Task: estimate the hybrid DFT (HSE06) result for a (101̄1)-oriented Y₄Pd₂Ag surface (R3̄m) (slab thickness = 12.6 Å).
Answer: computed band gap 0.00 eV

Q: What does PET-OMAD-S (machine-learned potential) give for a (001)-oriented RbBeI₃ surface (C2/m) (slab thickness = 18.0 Å)?
A: The surface energy is 0.03 J/m2.